wurtzite GaN [P63mc], Cu on Ga's site, charge -1, 1 unpaired electron, no free-carrier scattering, 1e20 defects/cm³, averaged over directions
functional: r2SCAN + T-matrix and Boltzmann transport
remark: this method missed its lab check on dopants that give free carriers; the defect's scattering is probably a little low; leaves out scattering by the defect's spin or reorientation
lattice thermal conductivity at 300 K with defect scattering from force-constant changes only: 72.0 W/(m K)

3C-SiC, Ga on the C site, charge -1, no free-carrier scattering
functional: r2SCAN + T-matrix and Boltzmann transport
remark: this method missed its lab check on dopants that give free carriers; the defect's scattering is probably a little low; may not be converged in the phonon mesh
lattice contribution to the thermal conductivity at 300 K with 1 × 10¹⁷ defects per cm³: 502 W/(m K)
lattice thermal conductivity at 300 K for a defect concentration of 1 × 10¹⁸ cm⁻³: 478 W/(m K)
lattice thermal conductivity at 300 K for a defect concentration of 1 × 10¹⁹ cm⁻³: 382 W/(m K)
κ_L at 300 K with 1 × 10²⁰ defects/cm³: 212 W/(m K)

ZnInGaO4 [R3m], Ca on the Zn site, ordered model, neutral, averaged over directions
functional: PBEsol (partly with r2SCAN force constants) + T-matrix and Boltzmann transport
remark: the same calculation in r2SCAN missed its lab check; the real, disordered material conducts heat much less well
lattice contribution to the thermal conductivity at 300 K with 1 × 10¹⁷ defects per cm³: 23.2 W/(m K)
lattice thermal conductivity at 300 K for a defect concentration of 1 × 10¹⁸ cm⁻³: 23.2 W/(m K)
lattice thermal conductivity at 300 K for a defect concentration of 1 × 10¹⁹ cm⁻³: 23.0 W/(m K)
κ_L at 300 K with 1 × 10²⁰ defects/cm³: 21.1 W/(m K)
lattice thermal conductivity at 300 K for a defect concentration of 1 × 10²¹ cm⁻³: 14.1 W/(m K)

C [Fd-3m], substitutional Ge, neutral
functional: r2SCAN + T-matrix and Boltzmann transport
remark: this method missed its lab check; rough, as it's largely extrapolated to long waves
lattice thermal conductivity at 300 K for a defect concentration of 1 × 10²¹ cm⁻³: 170 W/(m K)